* C-type samarium oxide: DFT-r2SCAN distance to the next valence band 0.00 eV
* orthorhombic CH3N5 [#19]: r²SCAN+rVV10 shifted to the HSE06 gap onset of direct absorption at 1 per μm 5.00 eV, theoretical onset above band gap 0.07 eV, onset of direct absorption at 10 per μm 5.46 eV, direct absorption at 589 nm 0.00 per μm, efficiency of an ideal solar cell 0.5 μm thick by direct absorption 0.0 %
* tetragonal ZnNi6Co [#123]: DFT-r2SCAN resistivity times mean free path along worst axis 12.2 ×10⁻¹⁶ Ω m², spin polarisation of current 59 %
* rhombohedral Ru3BaO12 [#161]: DFT-r2SCAN quadrupole coupling size (Ru) 114 MHz, highest NQR line (Ru) 32.9 MHz
* monoclinic ZnPd2Ca2 [#15]: DFT-r2SCAN interband ε2 (3 eV) 7.4, interband ε2 (5 eV) 4.1
* tetragonal Bi3GaPd12 [#123]: DFT-r2SCAN mean Bader charge (Pd) -0.22 e, mean Bader charge (Ga) 0.66 e, mean Bader charge (Bi) 0.68 e
* Li2Ca3Br8 [Cmce]: r²SCAN+rVV10 volume 30 Å³ per atom
* triclinic C12H16N2O [#2]: r²SCAN + spin-orbit coupling r2SCAN gap with the coupling 2.91 eV
* orthorhombic Co5Fe3 [#69]: DFT-r2SCAN interband ε2 (0.5 eV) 26, interband ε2 (0.75 eV) 19, interband ε2 (1 eV) 18, interband ε2 (1.25 eV) 14, interband ε2 (1.5 eV) 13, interband ε2 (2 eV) 17
* orthorhombic C2H2Cl2Cu2N3 [#52]: DFT-HSE06 theoretical least direct gap 1.71 eV
* Cr4AlSi [P4/mmm]: DFT-r2SCAN site moments (Al) -0.07 μB, site moments (Si) 0.08 μB
* monoclinic W2LaTlO8 [#12]: DFT-r2SCAN electron mass (normal to the ab plane) 3.5 m_e, electron mass (along a) 7.9 m_e, electron mass (along b) 9.6 m_e
* HgUCl4 [C2/c]: DFT-HSE06 theoretical band gap 1.6 eV
* hexagonal molybdenum monoarsenide [#187]: DFT-r2SCAN mean Bader charge (Mo) 0.67 e, mean Bader charge (As) -0.67 e
* monoclinic PdNbTi3 [#12]: DFT-r2SCAN absorption of a small sphere in water (400 to 700 nm) 14 μm²/μm³, absorption of a small sphere in water (700 to 1350 nm) 4.0 μm²/μm³
* tetragonal Zn2NbHf [#123]: DFT-r2SCAN volume 17 Å³ per atom
* tetragonal Nb3As2 [#83]: DFT-r2SCAN formation energy -0.7 eV per atom
* tetragonal Pa2CuRbS5 [#140]: DFT-r2SCAN theoretical band gap 0.0 eV
* monoclinic Au2Y6S [#14]: DFT-r2SCAN states at the Fermi level per eV per atom of its element (Y 4d) 0.88, states at the Fermi level per eV per atom of its element (Au 5d) 0.061, states at the Fermi level per eV per atom of its element (S 3p) 0.036
* K2UPu2S6 [C2/m]: DFT-HSE06 theoretical least direct gap 2.38 eV
* rhombohedral UNa6O6 [#148]: DFT-r2SCAN mean Bader basin volume (Na) 8.8 Å³, mean Bader basin volume (U) 14.4 Å³, mean Bader basin volume (O) 18.3 Å³
* rhombohedral tin disulfide [#166]: GW (G₀W₀@r²SCAN) theoretical band gap 2.5 eV [experiment: SnS2 (P-3m1): band gap 2.28 eV (single crystal, 300 K, indirect, XPS and IPES)]
* hexagonal CrSr6N5 [#193]: DFT-r2SCAN mean electron effective mass 1.00 electron masses
* monoclinic Mn2MgBr6 [#12]: r²SCAN+U+rVV10 volume 27 Å³ per atom